DFT results

At the r²SCAN+rVV10 level, Ba<sub>3</sub>EuBr<sub>4</sub>F<sub>4</sub> [P4mm] shows a ΔE to next VB (same spin) of 0.00 eV.
According to r²SCAN+rVV10, Li<sub>2</sub>AgPuCl<sub>8</sub> [P-1] has a ΔE to next VB (same spin) of 0.22 eV.
According to r²SCAN+U+rVV10, Na<sub>2</sub>SrMnI<sub>6</sub> [R3] has a ΔE to next VB (same spin) of 0.00 eV.
According to r2SCAN meta-GGA, ZnPtF5 [C2/c] has a ΔE to next VB (same spin) of 0.64 eV.
According to r2SCAN meta-GGA, calcium bismuth hafnium oxide (Ca₂BiHfO₆) [R3] has a ΔE to next VB (same spin) of 1.52 eV.
At the r2SCAN meta-GGA level, Li<sub>2</sub>MnS<sub>3</sub> [C2/m] shows a ΔE to next VB (same spin) of 0.01 eV.
According to r2SCAN meta-GGA, Sr5AgO6 [C2/m] has a ΔE to next VB (same spin) of 0.13 eV.
According to r2SCAN meta-GGA, LiSr<sub>2</sub>RuN<sub>4</sub> [P2<sub>1</sub>/m] has a ΔE to next VB (same spin) of 0.00 eV.